Simulation summary

According to DFT-PBEsol, La4O9Y2 (space group R3, rhombohedral) (biaxially strained by -0.5% in the (0001) plane) has a lowest optical phonon at the zone centre (negative if imaginary) of 89.02 cm⁻¹. According to r2SCAN+rVV10, Ga3InSe3Te (space group P3m1, trigonal) (biaxially strained by +0.75% in the (0001) plane) has a lowest optical phonon at the zone centre (negative if imaginary) of 17.84 cm⁻¹. According to SevenNet-l3i5 (machine-learned potential), Ca2In3As3 (space group P4mm) has a lowest optical phonon at the zone centre (negative if imaginary) of 23.61 cm⁻¹. At the MACE-MPA-0 (machine-learned potential) level, NiSi3P4 (space group I-42m) shows a lowest optical phonon at the zone centre (negative if imaginary) of 111.6 cm⁻¹. According to DFT-PBEsol, KLaO6Zr2 (space group P4/mmm, tetragonal) has a lowest optical phonon at the zone centre (negative if imaginary) of -81.15 cm⁻¹, a mean electronic relative permittivity of 4.775, a long-wavelength refractive index (mean over directions) of 2.185 and a birefringence (extraordinary less ordinary index) of -0.030. According to EAM (force field), Ni5Pd2Pt (space group Cmmm, orthorhombic) has a lowest optical phonon at the zone centre (negative if imaginary) of 77.33 cm⁻¹. At the DFT-PBEsol level, InN3ScY (space group P3m1, trigonal) shows a lowest optical phonon at the zone centre (negative if imaginary) of 104.2 cm⁻¹, a mean electronic relative permittivity of 9.384 and a long-wavelength refractive index (mean over directions) of 3.063. At the MACE-MPA-0 (machine-learned potential) level, AuC2O6V (space group R-3, rhombohedral) (remark: doubtful: it relaxed to a cell whose proportions differ from the given one's by over 8%) shows a lowest optical phonon at the zone centre (negative if imaginary) of 36.70 cm⁻¹. At the DFT-PBEsol level, stibiocolumbite (NbO4Sb) (under biaxial strain of +1% in the (001) plane, other dimensions fixed) shows a lowest optical phonon at the zone centre (negative if imaginary) of 38.11 cm⁻¹, a mean electronic relative permittivity of 6.216 and a long-wavelength refractive index (mean over directions) of 2.493. In the lab, unstrained NbO4Sb (stibiocolumbite, Pna21) shows a refractive index of 2.3977 (at 589 nm, least principal value, natural mineral, may contain Ta). At the DFT-PBEsol level, AsIn3P2 (space group Imm2, orthorhombic) shows a lowest optical phonon at the zone centre (negative if imaginary) of 55.88 cm⁻¹. At the GFN1-xTB (tight binding) level, ε-cobalt monosilicide (+2% [001] uniaxial strain) shows a lowest optical phonon at the zone centre (negative if imaginary) of 157.8 cm⁻¹. At the PBE+D3(BJ) level, NbPtS2Se2 (space group P2/m) shows a lowest optical phonon at the zone centre (negative if imaginary) of -142.7 cm⁻¹.